{"compound": "Zn₂ZrTiSn₂O₁₀", "space_group": "Cm, monoclinic", "method": "HSE", "m_h* (harmonic average over directions) [m0]": 2.245, "mixing energy relative to Zn₂ZrTi₃O₁₀ and Zn₂ZrSn₃O₁₀ in the Cm structure [meV atom⁻¹]": 17.34}
{"compound": "Zr₂TiNi₉", "space_group": "P4/mmm, tetragonal", "system": "neutral Zr antisite on the Ni site (site 3 of 4), 48-atom simulation cell", "method": "r2SCAN+rVV10", "remark": "doubtful: the average over energy may be far from the value at the Fermi level itself, and can even change the other way", "electronic DOS in a window of about ±0.4 eV centered on the Fermi energy [states/eV per atom]": 0.315}
{"compound": "SrRuGe₃", "space_group": "I4mm, tetragonal", "system": "Ru-site Cu, substituted fraction x = 1/5", "method": "r²SCAN", "electronic DOS in a window of about ±0.4 eV centered on the Fermi energy [states/eV per atom]": 0.433}
{"compound": "LaYCu2O4", "space_group": "P-3m1", "system": "(11-20) surface, 9.2 Å film", "method": "GGA-PBEsol", "calculated electronic band gap [eV]": 1.95}
{"compound": "Nb₃MoN₄", "space_group": "P-6m2, hexagonal", "method": "GGA-PBEsol", "electronic DOS in a window of about ±0.4 eV centered on the Fermi energy [states/eV per atom]": 0.340}
{"compound": "Au₄CuGa", "space_group": "Cmmm, orthorhombic", "system": "(100) surface, d_slab = 8.3 Å", "method": "GGA-PBEsol", "surface energy [J/m2]": 1.10}
{"compound": "scandium monochloride", "space_group": "R-3m, rhombohedral", "system": "nanosheet, number of layers: 1", "method": "rVV10", "electronic DOS in a window of about ±0.2 eV centered on the Fermi energy [states/eV per atom]": 1.868}
{"compound": "Pt₃Pd₃GeSi₂", "space_group": "P3, trigonal", "system": "neutral Pd vacancy defect, 27-atom supercell, referenced to the pure elements", "method": "r²SCAN", "E_form [eV]": 1.06}